Simulation summary

| Crystal | Symmetry | System | Functional | Result | measured |
|---|---|---|---|---|---|
| beta-Sn3N4 | P63/m | (0001) surface, 6.9 Å film | RPBE | E$_{vac}$ − E$_{CBM}$ 4.7 eV | - |
| Ga2TeSe | P3m1 | sheet, 4 layers | PBE+D3(BJ) | m$_{h}$* (harmonic average over directions) 1.583 m₀ | - |
| wurtzite magnesium telluride(11$\bar{2}$0) slab | - | 11.4 Å slab | r2SCAN | computed smallest valence-to-conduction band gap at the same k-point 3.321 eV | bulk MgTe (β, wurtzite, P63mc): band gap 3.49 eV (direct) |
| ScZnAlO$_{4}$(11$\bar{2}$0) slab | R3m | 6.5 Å slab | HSEsol | valence band maximum below the vacuum level 6.5 eV | - |
| MgCu$_{2}$SnTe$_{4}$ | I$\bar{4}$ | neutral Mg antisite on the Sn site, supercell of 32 atoms | PBE | computed largest energy gap near the Fermi level 0.375 eV; computed HOMO-LUMO energy gap ΔE$_{HL}$ 0.000 eV | - |
| HfTi2SnO8 | P3m1 | - | MACE-MPA-0 (machine-learned potential) | ΔH$_{f}$ -2.8 eV atom⁻¹ | - |
| GeBi2Te4 | R3m | - | LDA | Hill shear modulus 26.85 GPa; VRH Young's modulus 66.35 GPa; C11 84.68 GPa; C12 21.71 GPa | - |
| Hf$_{2}$Cd | I4/mmm | - | PBE | volume per atom 22 Å3/atom | - |